Calculated properties

r²SCAN+U run on MnCrBr6 [Fdd2] finished: calculated density = 4.27 g/cm3, energy above the convex hull of competing phases = 46 meV/atom